Computed values

MgSiO3 [Imm2], started as Imm2; MS2; enthalpy of formation: -2.76 eV atom⁻¹ [observed: MgSiO3 (enstatite, Pbca): formation enthalpy = -1545 kJ/mol (298 K)]
Ga4TeSeS2 [P3m1]; DFT (LDA); enthalpy of formation: -0.53 eV atom⁻¹
HfZrTi2Te8 [P2/m]; SCAN (remark: doubtful: it includes the strain energy of another functional's geometry); enthalpy of formation: -0.83 eV atom⁻¹
In2AlN2As [P3m1]; revTPSS (remark: doubtful: it includes the strain energy of another functional's geometry); enthalpy of formation: -0.20 eV atom⁻¹
B2 WMo, started as CsCl type; DFT (r2SCAN); enthalpy of formation: 0.00 eV atom⁻¹
ScBi2FeO6 [C2/m]; DFT (r2SCAN) (remark: doubtful: it includes the strain energy of another functional's geometry); enthalpy of formation: -1.84 eV atom⁻¹
SnGe2SeTe2 [Imm2]; MACE-MPA-0 (machine-learned potential); enthalpy of formation: -0.20 eV atom⁻¹
Li5Cl4Br [I4/mmm]; PBE+D3(BJ) (remark: doubtful: it includes the strain energy of another functional's geometry); enthalpy of formation: -1.93 eV atom⁻¹